compound & case & method & ⟨d(P–C)⟩ over 4 C neighbors of the defect P [angstrom] \\
\hline
4H-silicon carbide & phosphorus incorporated on the silicon sublattice neighboring vanadium incorporated on the silicon sublattice, 4H polytype, charge +1, C1 symmetry & PBEsol at r²SCAN's lattice & 1.813 \\